First-principles data

Si2H6 on Br-precovered Mo(110) (3.6 Br/nm²), 1.12 nm² cell; rev-vdW-DF2 (remark: it may split as it lands); shortest Si-Mo distance (adsorbate Si, surface Mo) 2.57 Å; shortest H-Mo distance (adsorbate H, surface Mo) 1.84 Å; length of the longest Si-H bond within the adsorbed species 1.79 Å; d_Si–Si of the adsorbed species 2.36 Å
SiClF2 on the Si-terminated (110) surface of Mo3Si; rev-vdW-DF2; shortest Si-Mo distance (adsorbate Si, surface Mo) 2.49 Å; shortest Cl-Mo distance (adsorbate Cl, surface Mo) 2.63 Å; intra-adsorbate F–Si bond length 1.61 Å; intra-adsorbate Si–Cl bond length 2.27 Å
SiH2Cl on the Si-terminated (110) surface of Mo5Si3; rev-vdW-DF2 (remark: some starts fell apart, so it may be short-lived); shortest Si-Mo distance (adsorbate Si, surface Mo) 2.45 Å; shortest H-Mo distance (adsorbate H, surface Mo) 1.83 Å; length of the longest Si-H bond within the adsorbed species 1.64 Å; intra-adsorbate Si–Cl bond length 2.10 Å
SiH3SiHSiH3 adsorbed on Si-terminated tetragonal MoSi2(112) precovered with 19.4 Mo per nm², 1.24 nm² cell; rev-vdW-DF2 (remark: the surface itself rearranges; a bond is so stretched that an adsorbate may be little more than its pieces; the layer rearranges into a lower form than its reference; an adsorbed state may be short-lived); shortest Si-Mo distance (adsorbate Si, surface Mo) 2.45 Å; shortest H-Mo distance (adsorbate H, surface Mo) 1.76 Å; length of the longest Si-H bond within the adsorbed species 1.75 Å; r_max(Si–Si), adsorbate-internal bonds 2.92 Å